DFT results

- orthorhombic TaNiTe<sub>2</sub> (space group Pmna), neutral nickel self-interstitial (Ni<sub>i</sub>), 32-atom cell, from the pure elements: rVV10 E<sub>f</sub> 0.68 eV
- tetragonal LaRuIrP<sub>2</sub> (space group P4/nmm), neutral hydrogen interstitial defect (H<sub>i</sub>), 30-atom cell, from the pure elements: MS-PBEl (remark: doubtful: it includes the strain energy of another functional's geometry) E<sub>f</sub> 0.59 eV
- La8RuIrPt2 (space group P2/m, monoclinic), neutral lanthanum vacancy (V_La) (next to 1 Ir and 2 Pt), pure-element reservoirs, 24-atom supercell: PET-OMat-S (machine-learned potential) E<sub>f</sub> 2.13 eV
- rhombohedral Cd<sub>7</sub>Se<sub>6</sub>Te (space group R3m), neutral cadmium self-interstitial (Cd<sub>i</sub>), 42-atom cell, from the pure elements: r2SCAN E<sub>f</sub> 1.97 eV
- trigonal Ca<sub>3</sub>Au<sub>2</sub>Zn<sub>2</sub>Sb<sub>4</sub> (space group P-3m1), neutral calcium vacancy (VCa) (12-fold site), 44-atom cell, from the pure elements: r2SCAN+D3(BJ) (remark: doubtful) E<sub>f</sub> 3.21 eV
- Ti5C4O (space group R-3m), neutral C vacancy (site 1 of 2), 40-atom cell, from the pure elements: r2SCAN E<sub>f</sub> 1.78 eV
- hexagonal Ba<sub>3</sub>SrTa<sub>2</sub>O<sub>9</sub> (space group P6<sub>3</sub>/m), neutral strontium on the tantalum site (SrTa), 30-atom cell, from the pure elements: MS1 (remark: doubtful: it includes the strain energy of another functional's geometry) E<sub>f</sub> 9.21 eV
- GaAl2N2P (space group P3m1), neutral N vacancy (next to 1 Al and 3 Ga), 24-atom cell, from the pure elements: PET-OMAD-S (machine-learned potential) E<sub>f</sub> 2.99 eV
- triclinic Ga<sub>7</sub>P<sub>2</sub>As<sub>3</sub>Sb<sub>2</sub> (space group P1), neutral arsenic vacancy (VAs) (site 3 of 3), 28-atom cell, from the pure elements: HSE06 (remark: doubtful: it includes the strain energy of another functional's geometry) E<sub>f</sub> 3.45 eV
- tetragonal Cu<sub>3</sub>AsTe<sub>4</sub> (space group I-42m), neutral arsenic on the tellurium site (AsTe), 32-atom cell, from the pure elements: PBEsol E<sub>f</sub> 0.43 eV
- tetragonal IrCuIn<sub>4</sub> (space group P4/mmm), neutral copper vacancy (VCu), 24-atom cell, from the pure elements: HSE06 (remark: doubtful: it includes the strain energy of another functional's geometry) E<sub>f</sub> 0.40 eV
- rhombohedral sodium azide, neutral sodium self-interstitial (Na<sub>i</sub>), 32-atom cell, N-rich: BEEF-vdW (remark: doubtful: it includes the strain energy of another functional's geometry) E<sub>f</sub> 2.45 eV
- Cs2HgF6 (space group Fm-3m), neutral Cs interstitial, 36-atom cell, from the pure elements: LDA (remark: doubtful: it includes the strain energy of another functional's geometry) E<sub>f</sub> -6.23 eV
- tetragonal Zr<sub>4</sub>ZnGa (space group P4/mcc), neutral zirconium on the zinc site (ZrZn), 24-atom cell, from the pure elements: r2SCAN+D3(BJ)-ATM (remark: doubtful: it includes the strain energy of another functional's geometry) E<sub>f</sub> 0.99 eV
- trigonal Nb<sub>10</sub>Si<sub>6</sub>C (space group P-31m), neutral niobium vacancy (VNb) (site 3 of 3), 34-atom cell, from the pure elements: HSE06 (remark: doubtful: it includes the strain energy of another functional's geometry) E<sub>f</sub> 4.03 eV
- Zr3RhCu2Al3 (space group P31m), neutral B interstitial, 27-atom cell, from the pure elements: PBEsol E<sub>f</sub> 0.64 eV